Computed values

m-HfO2, V_{O}-Zr_{Hf} complex, on the O site with 3 Hf neighbours at a mean 2.08 Å, net spin 1 μB at charge +1 and 0 μB at charge 0, in a metastable form at charge 0 by DD-r²SCAN + one-dimensional multiphonon theory with HSE06 coupling (remark: other routes probably dominate; such values missed their lab check badly, and real capture can be far faster) -> direct NMP electron capture cross section, 300 K, charge state +1 3.2e-18 cm²
the first transition state in the aqueous oxidation of the Ga-P bond of Ga(OH)2(H2O)-PH2 (a cluster model of GaP) by H2O2, 3 further explicit waters, etchant at 1 mol/L, multistep oxidation; at this point: P-O forms, O-O breaks and 2 H transfers by ωB97M-V/SMD//B3LYP-D4 (remark: probably too high, as this functional overestimates saddles with a long O-O bond) -> Ga-P WBO (bond to leaving group) 0.85, IAO partial charge of the central Ga 1.14 e, charge of the departing P atom in the intrinsic atomic orbital basis -0.05 e
clean bixbyite In2O3(111) surface, Mo atom (in ClMoO2; bonded to 2 O and Cl, and to O of the surface) of reacted MoO2Cl2 (split into ClMoO2 (on In and O) and Cl (on In)), coverage 0.56 per nm² by r²SCAN ΔSCF on r²SCAN+rVV10 geometries (remark: its lab check passed, but had no case like this; its calibration, in a metal, may not carry over; other products may be lower; less sure, as electrons probably drifted into a level that the hole pulls down; functionals disagree widely; less sure for a transition metal in a compound) -> Mo 3d5/2 core ionization energy (relative to the vacuum level of the surface with no adsorbate, calibrated using one experimental peak) 237.78 eV
AlN (#186), ordered alloy with Sc on 1 of 2 Al sites, wurtzite structure, neutral AlScN2 cell of symmetry P3m1, Sc fills whole (0001) planes, in shear on (10-10) along [-12-10], other stresses relaxed by r2SCAN -> separation of the aluminum–nitrogen neighbours most extended by the load when sheared to 0% strain 1.980 Å, separation of the aluminum–nitrogen neighbours most extended by the load when sheared to 1.4% strain 1.986 Å, separation of the aluminum–nitrogen neighbours most extended by the load when sheared to 3.5% strain 1.996 Å, separation of the aluminum–nitrogen neighbours most extended by the load when sheared to 7% strain 2.012 Å, separation of the aluminum–nitrogen neighbours most extended by the load when sheared to 10.5% strain 2.027 Å, separation of the aluminum–nitrogen neighbours most extended by the load when sheared to 14% strain 2.040 Å